Calculated properties

Within HSE06, Ti on Al's site next to interstitial H in wurtzite AlN (P63mc) (charge +1, spin 1/2, about Cs symmetry, nucleus: N with 1 H at 1.03 Å, 3 Al at 1.96 to 1.98 Å and 1 Ti at 2.14 Å, 2.14 Å from the atom with the most spin) (remark: this charge is never the stable one) is found to have a ¹⁴N A-tensor eigenvalue of smallest magnitude of -0.87 MHz, a ¹⁴N A-tensor eigenvalue of intermediate magnitude of -3.14 MHz, a ¹⁴N hyperfine A-tensor eigenvalue with the largest absolute value of -4.61 MHz and a core-polarization correction to the ¹⁴N Fermi-contact hyperfine coupling of -0.84 MHz.

C on N's site next to Mg on B's site in BN (F-43m) (charge +1, spin 1/2, about C1 symmetry, nucleus: N with 4 B at 1.55 to 1.57 Å, 2.39 Å from the atom with the most spin) was studied in HSE06 (remark: probably depends on the cell's size), where its ¹⁴N A-tensor eigenvalue of smallest magnitude equals 0.88 MHz, its ¹⁴N A-tensor eigenvalue of intermediate magnitude equals 0.94 MHz, its ¹⁴N hyperfine A-tensor eigenvalue with the largest absolute value equals 12.7 MHz and its core-polarization correction to the ¹⁴N Fermi-contact hyperfine coupling equals -3.83 MHz.

The V_{N}–Sn_{Ga} center in hexagonal gallium(III) nitride (charge +1, spin 1/2, about C1 symmetry, nucleus: N with 3 Ga at 1.95 Å and 1 Sn at 2.10 Å, 5.05 Å from the atom with the most spin) was studied in HSE06, where its ¹⁴N A-tensor eigenvalue of smallest magnitude equals 21.7 MHz, its ¹⁴N A-tensor eigenvalue of intermediate magnitude equals 21.9 MHz, its ¹⁴N hyperfine A-tensor eigenvalue with the largest absolute value equals 28.6 MHz and its core-polarization correction to the ¹⁴N Fermi-contact hyperfine coupling equals -1.84 MHz.